DFT results

Crystal & Space group & Case & Method & Heat of formation [eV/atom] & experiment \\
\hline
tetragonal VCrBeB$_{2}$ & P4$_{2}$/mnm & treated as non-magnetic & r²SCAN & -0.43 & - \\
monoclinic ZnHfNb$_{2}$O$_{8}$ & P2 & - & r²SCAN & -2.93 & - \\
monoclinic Fr$_{3}$Mn$_{2}$F$_{9}$ & C2 & - & r2SCAN+U+rVV10 & -2.92 & - \\
hexagonal GdPd$_{2}$Al$_{3}$ & P6/mmm & - & r²SCAN & -0.88 & - \\
cubic LiMgPtSb & F$\bar{4}$3m & - & PBE & -0.60 & - \\
tetragonal KLaF$_{4}$ & I4$_{1}$/amd & - & r2SCANh & -4.05 & - \\
orthorhombic Na$_{2}$SrCdAs$_{2}$ & Pmc2$_{1}$ & - & r2SCAN+rVV10 & -0.83 & - \\
PbSeO3 & Pnma & - & PBE & -1.02 & PbSeO3 (monoclinic, P21/m): formation enthalpy -537.6 kJ/mol (298 K) \\